Calculations on a (001)-oriented surface of Ba2TeO5 in No. 62 with r²SCAN yield a surface energy σ of 0.48 J m-2. With VASP (PBE-TS), we obtain for zeolitic GeO2 (IZA code LAU) under 1 bar at 202 K (10% Kr in Ar) an adsorption selectivity of 17.9. With B3LYP-D3(BJ), we obtain for HF with trifluoroacetic acid, 120 °C, 10000 Pa (remark: the pressure is the additive's, beside 1,000 Pa of HF) an E_saddle (helper, nitride) of -0.45 eV and an ETS (additive-assisted, on oxide) of 0.26 eV. With r²SCAN, we obtain for NdCuOSe in No. 129 a mass density of 7.17 g cm⁻³ and an energy relative to competing phases of -12 meV/atom.